| Crystal | System | Functional | Remark | Electromechanical coupling coefficient k_t² [%] |
|---|---|---|---|---|
| wurtzite GaN containing 8.33 at.% lanthanum relative to total cations | (0001) growth plane, -2% biaxial strain, disorder represented by a single quasi-random Ga44La4N48 supercell | DFT (LDA) | not checked against measurements | 1.3 |